Q: What does harmonic transition-state theory on r2SCAN+rVV10//rev-vdW-DF2 give for the reaction Ru(C6H6)(chd)* + O* → Ru(chd)* + cyclo[CH(O)CHCHCHCHCH]* on Ru(0001) (chd: 1,3-cyclohexadiene) (remark: the same calculation in rev-vdW-DF2 missed its lab check on barriers; the path may rise further; only an estimate, as no saddle converged)?
A: The log10 of the forward rate constant in s⁻¹ (200 °C, per site at unit coverages) is -0.3, the log10 of the forward rate constant in s⁻¹ (300 °C, per site at unit coverages) is 2.0, the log10 of the forward rate constant in s⁻¹ (400 °C, per site at unit coverages) is 3.6 and the log10 of the backward rate constant in s⁻¹ (300 °C, per site at unit coverages) is -7.9.

Q: What does harmonic transition-state theory on rev-vdW-DF2 give for the reaction MoCp(CO)* → Mo(Cp)* + CO* on Mo(321) (remark: this method missed its lab check on barriers; the barrier may be far too high, as the path may not begin at the reactant's lowest pose)?
A: The log10 of the forward rate constant in s⁻¹ (200 °C) is 6.1, the log10 of the forward rate constant in s⁻¹ (300 °C) is 7.2, the log10 of the forward rate constant in s⁻¹ (400 °C) is 8.0 and the log10 of the backward rate constant in s⁻¹ (300 °C, per site at unit coverages) is 10.2.